Q: What does r²SCAN give for cesium potassium gallium oxide (CsK4GaO4) (Pbca)?
A: The E above hull is 0.0 meV atom⁻¹, the atomization energy per atom is 3.44 eV atom⁻¹ and the calculated density is 3.52 g/cm^3.

Task: estimate the r2SCAN+rVV10 result for rubidium mercury plutonium chloride (Rb2HgPuCl6) (P-1).
Answer: E above hull 136 meV atom⁻¹, atomization energy per atom 3.38 eV atom⁻¹, calculated density 4.15 g/cm^3 and E_form (SOC) -1.989 eV atom⁻¹

Q: What does r2SCAN+rVV10 give for rubidium calcium rhodium chloride (RbCaRhCl6) (P312)?
A: The E above hull is 57 meV atom⁻¹, the atomization energy per atom is 3.69 eV atom⁻¹ and the calculated density is 2.73 g/cm^3.

Task: estimate the r2SCAN+rVV10 result for ReSe2Cl12 (Fdd2).
Answer: E above hull 0.0 meV atom⁻¹, atomization energy per atom 2.61 eV atom⁻¹, calculated density 3.36 g/cm^3 and E_form (SOC) -0.664 eV atom⁻¹